First-principles data

r²SCAN run on hafnium rhodium boride (HfRh3B) (Pm-3m), (310) slab finished: surface energy = 2.33 J/m²
r2SCAN+rVV10 run on Br48 Ga1 Sb15 (Cm), (001) slab finished: surface energy = 0.13 J/m²